Experiment gives Pt3Mn (Cu3Au type, Pm-3m) a saturation moment per atom of 1.03 μB (77 K). According to r2SCAN+SOC, L12 Pt3Mn in Pm-3m, cubic (++−− spin pattern) has a total magnetic moment per atom of 0.00 μB per atom.

According to r2SCAN+D3(BJ), Ga4In2SeS5 in Cm, monoclinic has a mean atomic volume of 23.7 Å³ per atom.